{"compound": "CsLiAu2S2", "space_group": "C2/m", "method": "GGA-PBE", "remark": "doubtful: the cell and its end members may not have kept one structure", "energy of mixing from CsLi3S2 and CsAu3S2 in the P-3m1 structure [meV/atom]": -80.75}